compound  case  theory  remark  piezoelectric tensor element e31 [C m⁻²]  piezoelectric tensor element e32 [C m⁻²]  piezoelectric tensor element e15 [C m⁻²]  piezoelectric tensor element e24 [C m⁻²]
polar orthorhombic (Pca21) ZrO2 with V on 3.12% of the cation sites and N on 1.56% of the anion sites  stress-free, one quasi-random Zr31VO63N cell, single domain, axis 1 the long one and 3 along the polarization as counted from fluorite  DFT (r2SCAN)  not checked against measurements  -2.31  -2.06  -0.40  0.73
Pca2₁ Hf0.75Zr0.25O2 with 12.5% Sc on cation sites, compensated by vacancies on 3.12% of O sites  stress-free, one quasi-random Hf21Zr7Sc4O62 cell, single domain, axis 1 the long one and 3 along the polarization as counted from fluorite  DFT (r2SCAN)  not checked against measurements  -0.35  -1.29  0.03  0.68